First-principles data

* ZrCl4 (space group P2/c): a calculation of effective masses (r²SCAN on HSE06+D3's structure, without spin-orbit coupling) lowest hole effective mass in any crystal direction 1.80 m₀, largest principal effective mass of holes 37.18 m₀, hole density-of-states effective mass 5.73 m₀, splitting between the top two valence bands at the VBM 0.04 eV, smallest separation ΔE_min to the next band for near-edge hole states 0.00 eV